Simulation summary

When gaseous SeF3 (name: selenium trifluoride) is calculated with binary-encounter-Bethe (BEB) theory on Hartree-Fock orbitals with an ωB97M-V threshold (remark: this method missed its lab check), the maximum total electron ionization cross section σ_max is 5.84 Å². When gaseous BiBr2 (name: bismuth dibromide) is calculated with binary-encounter-Bethe (BEB) theory on Hartree-Fock orbitals with an ωB97M-V threshold (remark: this method missed its lab check), the maximum total electron ionization cross section σ_max is 12.8 Å². When gaseous Co(MeCp)(chd) (name: (1,3-cyclohexadiene)(methylcyclopentadienyl)cobalt) is calculated with binary-encounter-Bethe (BEB) theory on Hartree-Fock orbitals with an ωB97M-V threshold (remark: not checked against measurements; its ionization threshold is unsure), the maximum total electron ionization cross section σ_max is 29.7 Å² and the electron kinetic energy at the ionisation cross-section peak (E_peak) is 82 eV. We ran binary-encounter-Bethe (BEB) theory on G0W0 levels//ωB97X-D3(BJ) on gaseous TaF4(NHMe) (name: tetrafluoro(methylamido)tantalum) (remark: not checked against measurements) and found that its maximum total electron ionization cross section σ_max is 13.6 Å² and its electron kinetic energy at the ionisation cross-section peak (E_peak) is 100 eV. When gaseous MnCp(CO)(OH2) (name: aqua(carbonyl)(cyclopentadienyl)manganese) is calculated with binary-encounter-Bethe (BEB) theory on G0W0 levels//ωB97X-D3(BJ) (remark: not checked against measurements; a ground state's spin is unsure), the maximum total electron ionization cross section σ_max is 22.4 Å² and the electron kinetic energy at the ionisation cross-section peak (E_peak) is 80 eV. We ran binary-encounter-Bethe (BEB) theory on Hartree-Fock orbitals with an ωB97M-V threshold on gaseous SeMeCl (name: chloro(methyl)selenium) (remark: this method missed its lab check) and found that its maximum total electron ionization cross section σ_max is 10.2 Å². When gaseous SiF3(OiPr) (name: trifluoro(isopropoxy)silane) is calculated with binary-encounter-Bethe (BEB) theory on G0W0 levels//ωB97X-D3(BJ) (remark: this method missed its lab check), the maximum total electron ionization cross section σ_max is 15.0 Å². We ran binary-encounter-Bethe (BEB) theory on Hartree-Fock orbitals with an ωB97M-V threshold on gaseous GaMe3(NH3) (name: amminetrimethylgallium) (remark: this method missed its lab check) and found that its maximum total electron ionization cross section σ_max is 15.8 Å².